formula & space group & theory & result \\
\hline
Ca2NiCoN2 & Pmmm & DFT (PBEsol) & atomic volume 14.3 Å3/atom \\
BaMnF6 & #166 & r2SCAN+U & bulk modulus B0 60 GPa \\
KSr2RuTc2O9 & I4/mmm & HSE06 hybrid DFT & E_f -1.93 eV/atom \\
TlFeO2 & #4 & r2SCAN+rVV10 & bulk modulus B0 34 GPa \\
SrNbWO6 & Amm2 & r2SCAN meta-GGA & theoretical density 6.37 g/cm3; formation energy with respect to competing phases 57 meV atom⁻¹; cohesive energy Ec 6.52 eV/atom; electronic DOS g(EF) 0.12 per eV per atom \\
Fe5Si3(041) slab & #55 & r2SCAN meta-GGA & vacuum work function 4.64 eV \\
Co2NBr & #5 & HSE06 hybrid DFT & computed E_gap 1.82 eV \\
Cu2ZnGe2 & #156 & r2SCAN meta-GGA & atomic volume 16.5 Å3/atom \\